Calculated properties

Crystal	Space group	System	Method	Remark	Result
Ru	Fm-3m, #225	pure shear stress on the (110) plane in the [1-10] direction	DFT (r2SCAN)	past the first instability in r2SCAN	true shear stress at a shear strain of 14% 19.3 GPa; true shear stress at a shear strain of 17.5% 23.6 GPa; true shear stress at a shear strain of 21% 26.8 GPa; true shear stress at a shear strain of 24.5% 28.6 GPa; true shear stress at a shear strain of 26.4% 28.9 GPa; true shear stress at a shear strain of 28% 28.8 GPa
PtAl2	Fm-3m, #225	fluorite, sheared on the (110) plane in the [1-10] direction, all other stresses relaxed to zero	DFT (PBEsol)	-	true shear stress at a shear strain of 1.4% 0.48 GPa; true shear stress at a shear strain of 3.5% 1.19 GPa; true shear stress at a shear strain of 7% 2.40 GPa; true shear stress at a shear strain of 10.5% 3.66 GPa